Simulation summary

Compound & Case & Method & Remark & Stable charge with the Fermi level at the VBM of 4H-SiC [e] & Stable charge with the Fermi level at the CBM of 4H-SiC [e] \\
\hline
interstitial H near the interface of nitrided SiO2 on 4H-SiC(11-20) & 5.3 Å into the 4H-SiC from interface 2, bonded to 1 C + 1 Si at charge +1, bonded to 4 Si at charge -1 & TASK & one site in one model; shallow levels aren't counted; its depth differs with its charge & 1 & -1 \\